r2SCAN+rVV10 run on SrCaAsI (space group R3m, rhombohedral) finished: electron DOS mass mde = 1.1 m0, conduction-band effective DOS at 300 K = 2.8e+19 cm⁻³, CB1–CB2 separation = 1.38 eV, hole mass = 2.1 m0, m*_DOS,h = 3.0 m0, VB effective density of states at 300 K = 1.3e+20 cm⁻³
r2SCAN+U run on RaMnP2O7 (space group P-1, triclinic) finished: electron DOS mass mde = 0.50 m0, conduction-band effective DOS at 300 K = 8.8e+18 cm⁻³, CB1–CB2 separation within the CBM spin channel = 0.69 eV, m*_DOS,h = 19 m0, VB effective density of states at 300 K = 2.1e+21 cm⁻³, energy separation to the next valence band of the same spin = 0.00 eV
DFT-r2SCAN run on BaAl2O4 (space group P6_322, hexagonal) finished: electron DOS mass mde = 0.47 m0, conduction-band effective DOS at 300 K = 8e+18 cm⁻³, CB1–CB2 separation = 1.37 eV, hole mass = 3.9 m0, m*_DOS,h = 12 m0, VB effective density of states at 300 K = 1.1e+21 cm⁻³
r2SCAN+U run on NaU3O8 (space group P-62m, hexagonal) finished: electron DOS mass mde = 5.4 m0, conduction-band effective DOS at 300 K = 3.2e+20 cm⁻³, CB1–CB2 separation within the CBM spin channel = 0.06 eV, hole mass = 11 m0, m*_DOS,h = 12 m0, VB effective density of states at 300 K = 1e+21 cm⁻³
DFT-r2SCAN run on TlSrIO6 (space group P-31c, trigonal) finished: electron DOS mass mde = 0.45 m0, conduction-band effective DOS at 300 K = 7.5e+18 cm⁻³, CB1–CB2 separation = 0.73 eV, hole mass = 11 m0, m*_DOS,h = 13 m0, VB effective density of states at 300 K = 1.2e+21 cm⁻³
DFT-r2SCAN run on RbNp(PO4)2 (space group P-3, trigonal) finished: electron DOS mass mde = 17 m0, conduction-band effective DOS at 300 K = 1.8e+21 cm⁻³, CB1–CB2 separation within the CBM spin channel = 0.00 eV, absolute energy difference between the majority- and minority-spin conduction band edges = 0.57 eV, m*_DOS,h = 17 m0, VB effective density of states at 300 K = 1.7e+21 cm⁻³
DFT-r2SCAN run on ordered Rb0.8K0.2F (space group I4/m, tetragonal) finished: electron DOS mass mde = 0.49 m0, conduction-band effective DOS at 300 K = 8.7e+18 cm⁻³, CB1–CB2 separation = 2.27 eV, hole mass = 5.9 m0, m*_DOS,h = 17 m0, VB effective density of states at 300 K = 1.8e+21 cm⁻³
DFT-r2SCAN run on K2FeIO6 (space group Fm-3m, cubic) finished: electron DOS mass mde = 0.71 m0, conduction-band effective DOS at 300 K = 1.5e+19 cm⁻³, CB1–CB2 separation within the CBM spin channel = 0.46 eV, hole mass = 1.6 m0, m*_DOS,h = 3.2 m0, VB effective density of states at 300 K = 1.5e+20 cm⁻³
r2SCAN+rVV10 run on Cs2PbCe2Se6 (space group C2/m) finished: electron DOS mass mde = 24 m0, conduction-band effective DOS at 300 K = 2.9e+21 cm⁻³, CB1–CB2 separation = 0.00 eV, hole mass = 3.4 m0, m*_DOS,h = 6.1 m0, VB effective density of states at 300 K = 3.8e+20 cm⁻³
DFT-r2SCAN run on Th2PON (space group P3m1, trigonal) finished: electron DOS mass mde = 1.1 m0, conduction-band effective DOS at 300 K = 2.8e+19 cm⁻³, CB1–CB2 separation = 1.33 eV, hole mass = 1.3 m0, m*_DOS,h = 2.9 m0, VB effective density of states at 300 K = 1.2e+20 cm⁻³
r2SCAN+rVV10 run on BaGaAs (space group P3m1) finished: electron DOS mass mde = 0.36 m0, conduction-band effective DOS at 300 K = 5.5e+18 cm⁻³, CB1–CB2 separation = 2.02 eV, hole mass = 0.34 m0, m*_DOS,h = 1.7 m0, VB effective density of states at 300 K = 5.5e+19 cm⁻³
r2SCAN+U run on Mn4OF6 (space group P4_2/nmc, tetragonal) finished: electron DOS mass mde = 0.50 m0, conduction-band effective DOS at 300 K = 8.8e+18 cm⁻³, CB1–CB2 separation within the CBM spin channel = 1.80 eV, hole mass = 6.8 m0, m*_DOS,h = 8.6 m0, VB effective density of states at 300 K = 6.3e+20 cm⁻³
r2SCAN+U run on NaZnCrCl6 (space group P-31c, trigonal) finished: electron DOS mass mde = 15 m0, conduction-band effective DOS at 300 K = 1.5e+21 cm⁻³, CB1–CB2 separation within the CBM spin channel = 0.00 eV, hole mass = 5.6 m0, m*_DOS,h = 5.2 m0, VB effective density of states at 300 K = 3e+20 cm⁻³
r2SCAN+rVV10 run on C16H6S6 (space group C2/c, monoclinic) finished: electron DOS mass mde = 6.7 m0, conduction-band effective DOS at 300 K = 4.4e+20 cm⁻³, CB1–CB2 separation = 0.00 eV, hole mass = 2.1 m0, m*_DOS,h = 3.3 m0, VB effective density of states at 300 K = 1.5e+20 cm⁻³
r2SCAN+rVV10 run on C13H11CuN3O5S (space group P1, triclinic) finished: electron DOS mass mde = 17 m0, conduction-band effective DOS at 300 K = 1.7e+21 cm⁻³, CB1–CB2 separation within the CBM spin channel = 0.68 eV, absolute energy difference between the majority- and minority-spin conduction band edges = 0.01 eV, m*_DOS,h = 12 m0, VB effective density of states at 300 K = 1e+21 cm⁻³
DFT-r2SCAN run on PbCuScSe3 (space group Cmcm) finished: electron DOS mass mde = 1.6 m0, conduction-band effective DOS at 300 K = 5.3e+19 cm⁻³, CB1–CB2 separation = 0.28 eV, hole mass = 0.67 m0, m*_DOS,h = 0.94 m0, VB effective density of states at 300 K = 2.3e+19 cm⁻³
DFT-r2SCAN run on Sr2Pb2SmCu3O8 (space group P4/mmm) finished: electron DOS mass mde = 1.5 m0, conduction-band effective DOS at 300 K = 4.4e+19 cm⁻³, CB1–CB2 separation within the CBM spin channel = 0.00 eV, hole mass = 0.60 m0, m*_DOS,h = 2.7 m0, VB effective density of states at 300 K = 1.1e+20 cm⁻³
r2SCAN+rVV10 run on FrAg2Br3 (space group Cmcm) finished: electron DOS mass mde = 0.32 m0, conduction-band effective DOS at 300 K = 4.5e+18 cm⁻³, CB1–CB2 separation = 1.86 eV, hole mass = 2.5 m0, m*_DOS,h = 2.7 m0, VB effective density of states at 300 K = 1.1e+20 cm⁻³
r2SCAN+U run on Ba2Ta3WO12 (space group R-3m, rhombohedral) finished: electron DOS mass mde = 3.0 m0, conduction-band effective DOS at 300 K = 1.3e+20 cm⁻³, CB1–CB2 separation within the CBM spin channel = 0.00 eV, hole mass = 19 m0, m*_DOS,h = 18 m0, VB effective density of states at 300 K = 1.8e+21 cm⁻³
DFT-r2SCAN run on Ag2MgF4 (space group Cmmm, orthorhombic) finished: electron DOS mass mde = 0.54 m0, conduction-band effective DOS at 300 K = 9.9e+18 cm⁻³, CB1–CB2 separation = 3.63 eV, hole mass = 1.6 m0, m*_DOS,h = 4.6 m0, VB effective density of states at 300 K = 2.5e+20 cm⁻³
DFT-r2SCAN run on delta-Er2S3 (space group P21/m) finished: electron DOS mass mde = 0.71 m0, conduction-band effective DOS at 300 K = 1.5e+19 cm⁻³, CB1–CB2 separation = 0.11 eV, hole mass = 1.1 m0, m*_DOS,h = 1.1 m0, VB effective density of states at 300 K = 2.8e+19 cm⁻³
DFT-r2SCAN run on Cd4GeS6 (space group Cc, monoclinic) finished: electron DOS mass mde = 0.23 m0, conduction-band effective DOS at 300 K = 2.7e+18 cm⁻³, CB1–CB2 separation = 0.85 eV, hole mass = 1.3 m0, m*_DOS,h = 1.4 m0, VB effective density of states at 300 K = 4.2e+19 cm⁻³
r2SCAN+rVV10 run on C11H8Br2N4 (space group Cc) finished: electron DOS mass mde = 7.4 m0, conduction-band effective DOS at 300 K = 5e+20 cm⁻³, CB1–CB2 separation = 0.00 eV, hole mass = 6.1 m0, m*_DOS,h = 5.8 m0, VB effective density of states at 300 K = 3.5e+20 cm⁻³
DFT-r2SCAN run on Zn2HfF8 (space group C2/m) finished: electron DOS mass mde = 0.59 m0, conduction-band effective DOS at 300 K = 1.1e+19 cm⁻³, CB1–CB2 separation = 1.29 eV, hole mass = 3.9 m0, m*_DOS,h = 14 m0, VB effective density of states at 300 K = 1.3e+21 cm⁻³
r2SCAN+rVV10 run on KPdPSe4 (space group I4/mcm, tetragonal) finished: electron DOS mass mde = 1.1 m0, conduction-band effective DOS at 300 K = 2.9e+19 cm⁻³, CB1–CB2 separation = 0.59 eV, hole mass = 1.6 m0, m*_DOS,h = 1.5 m0, VB effective density of states at 300 K = 4.7e+19 cm⁻³
r2SCAN+rVV10 run on Fr2HgCl2F2 (space group I4/mmm) finished: electron DOS mass mde = 0.54 m0, conduction-band effective DOS at 300 K = 1e+19 cm⁻³, CB1–CB2 separation = 3.44 eV, hole mass = 2.6 m0, m*_DOS,h = 4.4 m0, VB effective density of states at 300 K = 2.3e+20 cm⁻³
r2SCAN+rVV10 run on CsAtBr4 (space group C2/c, monoclinic) finished: electron DOS mass mde = 6.0 m0, conduction-band effective DOS at 300 K = 3.7e+20 cm⁻³, CB1–CB2 separation = 0.02 eV, hole mass = 3.3 m0, m*_DOS,h = 8.5 m0, VB effective density of states at 300 K = 6.2e+20 cm⁻³
r2SCAN+rVV10 run on Ca2YbAsCl3 (space group P4/mmm) finished: electron DOS mass mde = 0.76 m0, conduction-band effective DOS at 300 K = 1.7e+19 cm⁻³, CB1–CB2 separation = 0.00 eV, hole mass = 16 m0, m*_DOS,h = 14 m0, VB effective density of states at 300 K = 1.3e+21 cm⁻³
r2SCAN+rVV10 run on AgBiSnSe3 (space group P2_1/m, monoclinic) finished: electron DOS mass mde = 0.95 m0, conduction-band effective DOS at 300 K = 2.3e+19 cm⁻³, CB1–CB2 separation = 0.11 eV, hole mass = 0.46 m0, m*_DOS,h = 2.0 m0, VB effective density of states at 300 K = 6.9e+19 cm⁻³
r2SCAN+rVV10 run on Sr2NAt (space group R-3m, rhombohedral) finished: electron DOS mass mde = 0.22 m0, conduction-band effective DOS at 300 K = 2.7e+18 cm⁻³, CB1–CB2 separation = 2.05 eV, hole mass = 9.6 m0, m*_DOS,h = 23 m0, VB effective density of states at 300 K = 2.7e+21 cm⁻³
DFT-r2SCAN run on K3Li2Ba3Al4O2(BO3)6F (space group P-62c, hexagonal) finished: electron DOS mass mde = 0.53 m0, conduction-band effective DOS at 300 K = 9.6e+18 cm⁻³, CB1–CB2 separation = 0.48 eV, hole mass = 13 m0, m*_DOS,h = 11 m0, VB effective density of states at 300 K = 9e+20 cm⁻³
DFT-r2SCAN run on Cs2CaZnF6 (space group P-3m1, trigonal) finished: electron DOS mass mde = 0.53 m0, conduction-band effective DOS at 300 K = 9.7e+18 cm⁻³, CB1–CB2 separation = 2.05 eV, hole mass = 27 m0, m*_DOS,h = 32 m0, VB effective density of states at 300 K = 4.6e+21 cm⁻³